Computed values

The reaction MoCl5 → MoCl4* + Cl* at a full inhibitor layer of 3-hexyne (bound by hexyne → C6H9* + ½ H2; 2.7 per nm²), less one molecule per cell, on clean Cu(111) (slab cell with a surface area of 1.48 nm²) was studied in rev-vdW-DF2//r2SCAN+rVV10 (remark: not checked against measurements; the inhibitors move aside, over an unknown barrier), where its ΔE, separated reactants → adsorbed products equals -2.49 eV.

The reaction Ga(CH3)2* + F* + CH4(g) → Ga(CH3)3* + HF(g) at a top Ga atom (originally bonded to 5 F) on amorphous GaF3 (1.39 nm² cell) was studied in r2SCAN+rVV10 (remark: not checked against measurements; a state may be metastable; one site of one small amorphous model), where its ligand uptake energy (negative = exothermic) equals 1.79 eV.

Within r2SCAN+rVV10, monolayer NbOCl₂ in the NbOI₂ structure (+4% in-plane biaxial strain, coherent polarization reversal, lattice parameters held fixed) (remark: not checked against measurements) is found to have a switching barrier of 176.40 meV per 8-atom cell.

The band of the antisymmetric Si-H stretch of SiH3 bonded to Ge (one mode per cell) at the reacting site after the step SiH4(g) → SiH3* + H* (at two bonded surface atoms (bare Ge and bare Ge)) on otherwise H-terminated Si(110) (A_cell = 1.3 nm²) was studied in r2SCAN+rVV10 (remark: the product may have lower forms), where its harmonic frequency ω equals 2238 cm⁻¹, its anharmonic wavenumber estimated from a Morse potential equals 2161 cm⁻¹ and its harmonic frequency with H replaced by D equals 1615 cm⁻¹.

Within rev-vdW-DF2, an ordered monolayer of the thiol C6H5F9S (R-SH → RS* + H*, R = 1H,1H,2H,2H-perfluorohexyl, H* on a surface anion) on bare α-Al2O3(0001) (3.41 molecules per nm², 2 per cell) (remark: this kind of calculation missed its lab check) is found to have a d_SAM (top uncoated-surface atom to top adsorbate atom, excl. H) of 8.4 angstrom.

the cleavage by aqueous OH⁻ of the Si–N bond in the hydrogen-rich nitride or polysilazane cluster model SiH₃-NHSiH₃ (with 3 extra explicit water molecules and 1 M etchant, via an associative route) was studied in PBE0-D3(BJ)/SMD//B3LYP-D4 (remark: this method missed its lab check; ωB97M-V's Si-N barriers are far below those from measured etch rates), where its overall free-energy barrier ΔG‡ (25 °C, largest climb from the reactants or any earlier minimum) equals 45.4 kJ/mol and its base-10 logarithm of the per-bond Eyring rate in s⁻¹ at 25 °C and an etchant concentration of 1 mol L⁻¹ equals 4.8.

gaseous HfMe(NMe2) (name: (dimethylamido)(methyl)hafnium) was studied in r2SCAN-D4//ωB97X-D3(BJ) (remark: not checked against measurements; the spin-orbit correction may lower a closed shell slightly too much; more diffuse functions might bind the anion more), where its adiabatic electron affinity (EA_a) equals 0.28 eV.

Within HSE06 on r2SCAN+rVV10 geometries, tetragonal (P42/nmc) ZrO2 with Al on 6.25% of the cation sites and compensating vacancies on 1.56% of the O sites (clamped to the polar phase's (001) plane at -3% biaxial strain, in its own lowest orientation, one quasi-random Zr30Al2O63 cell) (remark: the same calculation in r2SCAN+rVV10 missed its lab check) is found to have an energy relative to the polar orthorhombic Pca2_1 film of -34.9 meV per formula unit.

the reaction MoH2Cp2* → MoH2(cyclo[CCHCHCHCH])(Cp)* + H* on Mo(110) precovered with 11.4 O per nm² (lateral cell area: 1.75 nm²) was studied in RPBE//rev-vdW-DF2 (remark: the layer has a lower arrangement that the search missed; the barrier may be far too high, as the path may not begin at the reactant's lowest pose; the layer rearranges into a higher form than its reference, and a lower one may exist; the reactant is unbound in this method, so this means little), where its E_TS − E_IS, with the adsorbed reactant as initial state equals 1.05 eV.

The reaction O-H* + AlMe2(OiPr) → O-AlMe(OiPr)* + CH4 (first ligand exchange) on β-phase Ga₂O₃(010) surface after hydroxylation, with areal densities of 5.8 nm⁻² for terminal OH and 5.8 nm⁻² for bridging OH (lateral cell area of 1.37 nm²) was studied in r2SCAN+rVV10 (remark: not checked against measurements), where its energy of adsorption before reaction, with negative values for bound states equals -2.22 eV, its net reaction energy including product desorption, from separated reactants to separated products equals -3.65 eV, its E_rxn at the most stable site found (separated products vs. separated reactants) equals -3.94 eV, its pre-desorption reaction energy, from separated reactants to adsorbed products equals -3.78 eV and its energy required to desorb the gaseous product equals 0.13 eV.

Within PBEsol on r2SCAN geometries, Ru_i in amorphous Zr₂Al₂O₇ (net charge 0, mean of per-cell minimum-energy sites) (remark: not checked against measurements; a learned potential made the glass) is found to have an E_sol vs. bulk Ru of 3.10 eV and an insertion energy relative to an isolated Ru atom of -4.67 eV.

TaPd2 [Immm] (averaged over orientations, single crystal with fully diffuse surfaces) was studied in r2SCAN + spin-orbit coupling + a Boltzmann size-effect model (remark: not checked against measurements; its bulk resistivity comes from a calculation that missed its lab check), where its square-wire resistivity at 295 K and 5 nm linewidth equals 47.1 μΩ-cm, its square-wire resistivity at 295 K and 10 nm linewidth equals 33.1 μΩ-cm, its square-wire resistivity at 295 K and 20 nm linewidth equals 25.9 μΩ-cm and its square-wire resistivity at 295 K and 50 nm linewidth equals 21.6 μΩ-cm.

An oxygen divacancy (VO–VO) in ordered Hf₀.₅Zr₀.₅O₂ [No. 7] (polar orthorhombic phase, Hf and Zr in alternate (001) planes, charge +1, spin 1/2, on the O site with 1 Hf and 2 Zr at a mean 2.11 Å and the O site with 2 Hf and 2 Zr at a mean 2.19 Å, about C1 symmetry, nucleus: O with 2 Zr at 2.14 to 2.15 Å and 2 Hf at 2.15 to 2.29 Å, 2.14 Å from the atom with the most spin) was studied in DD-PBE0 on HSE06 geometries, where its ¹⁷O isotropic hyperfine coupling constant equals -12.2 MHz, its ¹⁷O dipolar hyperfine coupling T (A∥ = a_iso + 2T) equals -1.97 MHz, its ¹⁷O quadrupolar coupling constant C_Q equals -1.20 MHz and its Voronoi atomic spin population ρ equals 0.013 electrons.

Within ωB97M-V//PBE0-D3(BJ), the gas-phase reaction AlH2Et → AlH2 + Et (remark: not checked against measurements) is found to have a ΔH_diss(298 K) of the bond of 327.7 kJ/mol, a ΔG (298 K, 1 bar) of 279 kJ/mol, a ΔG (500 K, 1 bar) of 245 kJ/mol and a ΔG (700 K, 1 bar) of 212 kJ/mol.

tBuNH2 adsorbed on β-Si3N4(0001) with 6.0 NH2 and 6.0 NH per nm² (coverage 0.67 per nm², intact) was studied in r2SCAN+rVV10, where its Bader charge on the adsorbate (net, positive for electron loss) equals -0.01 e and its vacuum-level change caused by the adsorbate equals 0.14 eV.

Cu on Zr's site in free-standing monolayer 1T-ZrS2 was studied in rev-vdW-DF2 (remark: such values missed their lab check), where its (0/−1) charge transition level above the VBM equals 0.37 eV, its (0/−1) charge transition level below the CBM equals 0.77 eV, its position of the 0/-1 defect transition level relative to E_vac equals -6.22 eV, its (−1/−2) charge transition level above the VBM equals 1.13 eV, its (−1/−2) charge transition level below the CBM equals 0.00 eV and its position of the -1/-2 defect transition level relative to E_vac equals -5.46 eV.

Within r2SCAN on HSE06 geometries, Mg on Si's site next to N on O's site in α-quartz SiO2 [P3221] (charge -1, spin 1, about C1 symmetry, nucleus: O with 2 Si at 1.60 to 1.62 Å, 2.69 Å from the atom with the most spin) is found to have a ¹⁷O quadrupolar coupling constant C_Q of -4.90 MHz and a Voronoi atomic spin population ρ of 0.038 electrons.

an antiparallel CdBr₂/InSe heterobilayer with AbbA AcB stacking (CdBr₂ on top) (atomic planes listed from the bottom, A/B/C for anions, layers strained to share one in-plane unit cell) was studied in DFT-LDA (remark: not checked against measurements), where its stacking energy relative to AbbA BaC equals 61.01 meV per unit cell, its interlayer separation measured between the facing planes of atoms equals 3.725 angstrom and its ΔV (top vacuum − bottom vacuum) equals 30.3 mV.

A Hg-on-Ga substitution (HgGa) in InGaZnO₄ [No. 10] (cation-ordered structure, lowest-energy configuration for each charge state) was studied in DD-r2SCAN (remark: not checked against measurements), where its (+1/0) charge transition level above the VBM equals 0.80 eV, its shift per unit pressure of the (+1/0) defect level measured from the valence band edge, E_T − E_V equals 0 meV/GPa and its shift per unit pressure of the (+1/0) trap depth measured from the conduction band edge, E_C − E_T equals 23 meV/GPa.

an isolated pair of neutral Fe and Nb atoms (lowest electronic state found, head-on collision, by centre-of-mass energy) was studied in scalar-relativistic PBE0 (remark: not checked against measurements), where its r_min at 1000 eV equals 0.593 angstrom and its r_min at 3000 eV equals 0.413 angstrom.

gaseous Zn(NMe2)2⁻ (doublet, anion of: bis(dimethylamido)zinc) was studied in ωB97X-D3(BJ) (remark: the ion is at best metastable), where its E_ZPE equals 4.355 eV.

a free-standing (111) slab of polar orthorhombic (Pca21) HfO₂ with 5 cation layers (polar axis: c, biaxial strain: +3%, adsorbates per 48 Å² cell: 1 OH⁻ (positive face) + 1 H⁺ (negative face)) was studied in r2SCAN+rVV10 (remark: not checked against measurements), where its effective coordination number (ECN) in cation layer 1, counting from the positively polarised face equals 5.7, its effective coordination number (ECN) in cation layer 2, counting from the positively polarised face equals 6.5, its effective coordination number (ECN) in cation layer 3, counting from the positively polarised face equals 6.6, its effective coordination number (ECN) in cation layer 4, counting from the positively polarised face equals 6.6 and its effective coordination number (ECN) in cation layer 5, counting from the positively polarised face equals 5.6.

Within harmonic transition-state theory on RPBE//rev-vdW-DF2, the surface reaction NH(ads) → H(ads) + N(ads) on Si-terminated NbSi₂(10-12) (remark: the surface itself rearranges) is found to have a log10 of the forward rate constant in s⁻¹ at 200 °C of -0.4, a log10 of the forward rate constant in s⁻¹ at 300 °C of 2.0, a log10 of the forward rate constant in s⁻¹ at 400 °C of 3.7 and a log10 of the reverse reaction rate per site in s⁻¹ at unit coverages and 300 °C of 3.2.

Within RPBE + Boltzmann transport with electron-phonon scattering, AlB2-type MgB₂ [No. 191] (remark: the same calculation in r2SCAN missed its lab check) is found to have a ρ_a(295 K), phonon-limited of 6.69 μΩ-cm, an electron-phonon resistivity at 295 K along [001] of 6.29 μΩ-cm, a 295 K lattice-scattering resistivity ρ_ph (harmonic mean over the three principal axes) of 6.55 μΩ-cm and an EMFP at 295 K (ρλ product / phonon-limited resistivity) of 14.5 nm.